Computed values

1. tetragonal ZnRh₂Ta in P4/mmm: vdW-DF2 K0 142 GPa
2. tetragonal MoCs₂F₅ in P4/mmm: PET-OMat-S (machine-learned potential) (remark: not the ground state) K0 19 GPa
3. rhombohedral AgYOTe in R-3m: PBEsol K0 87 GPa
4. rhombohedral AlSc₂Rb₃Sb₃H₃ in R3: PBEsol K0 22 GPa
5. rhombohedral AuBa in R-3m: PBEsol K0 20 GPa
6. tetragonal Ag₃MnS₄ in I-42m: r²SCAN K0 62 GPa
7. tetragonal MoWHfTa in P4mm: PET-OMat-S (machine-learned potential) K0 186 GPa
8. Mg3Zr2Ru in P4/mmm: PET-OMat-S (machine-learned potential) K0 67 GPa
9. LuSc3Zn2In2 in I4mm: PBEsol K0 77 GPa
10. AgCuAl2 in P63mc: PBEsol K0 114 GPa
11. MgLaSn in P63/mmc: HSE06 K0 54 GPa
12. trigonal Mo₃HfC₂N₂ in P3m1: MACE-MPA-0 (machine-learned potential) K0 294 GPa